Calculated properties

GGA-PBEsol run on trigonal MoNbTa (space group P3m1, trigonal) finished: formation energy from the elements = -0.08 eV/atom
r2SCAN meta-GGA run on hexagonal Ni₃O (space group P6₃22, hexagonal) (remark: doubtful) finished: formation energy from the elements = -0.12 eV/atom
MACE-MPA-0 (machine-learned potential) run on tetragonal In₄Ba (space group I4/mmm, tetragonal) finished: formation energy from the elements = -0.37 eV/atom
PET-MAD-S 1.6 (machine-learned potential) run on cubic Ca₃AsCl₃ (space group Pm-3m, cubic) finished: formation energy from the elements = -2.32 eV/atom
GGA-PBEsol run on rock-salt LaS (space group Fm-3m, cubic) finished: formation energy from the elements = -2.26 eV/atom; vs experiment: formation enthalpy = -2.36 eV/atom (298 K)
r2SCAN+rVV10 run on alpha-Zr₂N₂S finished: formation energy from the elements = -2.09 eV/atom
DFT-LDA run on ZnSe finished: formation energy from the elements = -0.67 eV/atom; vs experiment: formation enthalpy = -163 kJ/mol (298 K)
GGA-PBE run on pyrite-type PdAs₂ (remark: doubtful: it includes the strain energy of another functional's geometry) finished: formation energy from the elements = -0.30 eV/atom
GGA-PBEsol run on tetragonal ZrHfCAs (space group P4/mmm, tetragonal) finished: formation energy from the elements = -0.59 eV/atom
PBE+D3 run on cubic ordered Ba₀.₂₅Sr₀.₇₅ (space group Fm-3m, cubic) (remark: doubtful: it includes the strain energy of another functional's geometry) finished: formation energy from the elements = 0.01 eV/atom
GGA-PBEsol run on tetragonal ZrFe₂Si₂ (space group I4/mmm, tetragonal) finished: formation energy from the elements = -0.75 eV/atom
GGA-PBE run on hexagonal MoTaN₂ (space group P-6m2, hexagonal) finished: formation energy from the elements = -0.70 eV/atom
MACE-MPA-0 (machine-learned potential) run on tetragonal MoSiC₂ (space group P-4m2, tetragonal) finished: formation energy from the elements = 0.23 eV/atom
GGA-PBEsol run on orthorhombic NbWC₂ (space group Pmm2, orthorhombic) finished: formation energy from the elements = -0.21 eV/atom
GGA-PBEsol run on trigonal SnGaBaH (space group P3m1, trigonal) finished: formation energy from the elements = -0.57 eV/atom
r2SCAN meta-GGA run on tetragonal TiGe₃ (space group I4/mmm, tetragonal) finished: formation energy from the elements = 0.03 eV/atom